Within PBEsol on HSE06 geometries, a complex of a C-on-O substitution and a N-on-O substitution in ferroelectric orthorhombic hafnium(IV) oxide (charge 0, spin 1/2, on the O site with 4 Hf at a mean 2.18 Å and the O site with 4 Hf at a mean 2.18 Å, about C1 symmetry, nucleus: O with 3 Hf at 2.04 to 2.15 Å, 2.73 Å from the atom with the most spin) (remark: the electron may be partly the host's own) is found to have an isotropic hyperfine parameter a for ¹⁷O of -5.88 MHz, a uniaxial hyperfine constant b of the oxygen-17 nucleus (A∥ = a + 2b) of -4.68 MHz, an oxygen-17 quadrupole coupling constant (QCC) of 1.37 MHz and a Voronoi atomic spin population ρ of 0.035 electrons.